Compound, System, Functional, Remark, Result
AlHBr(ads) → AlH(ads) + Br(ads) on Al-terminated Al3Ta(110), -, optB88-vdW//rev-vdW-DF2, this method puts whole depositions too far uphill, reaction energy with each species adsorbed separately 0.39 eV
isolated Ar⁰–Pb⁰ atom pair, "lowest electronic state found, relative to the separated-atom limit", scalar-relativistic r²SCAN, "not checked against measurements; lacks spin-orbit coupling, which matters here", interaction energy at a separation of 2.8 Å 0.060 eV; interaction energy at a separation of 3 Å -0.035 eV